Simulation summary

trigonal Ta2Mo3CrC6 in P3m1 / r2SCAN meta-GGA / lattice constant a: 2.929 Å / lattice constant c: 16.78 Å
tetragonal Co2ZnGe in P4/mmm / HSE06 hybrid DFT / theoretical band gap: 0.00 eV
tetragonal Ti2Ru3Ga in P4/mmm / DFT (PBEsol) / elastic constant C33: 402.9 GPa / elastic constant C44: 85.23 GPa / Poisson's ratio (Hill average): 0.303 / longitudinal speed of sound in a polycrystal: 6.327 km/s / transverse speed of sound in a polycrystal: 3.366 km/s / elastic Debye temperature: 466.0 K
PtNiCu6 in C2/m, (010) surface, 3.6 Å film / SOGGA / work function: 4.88 eV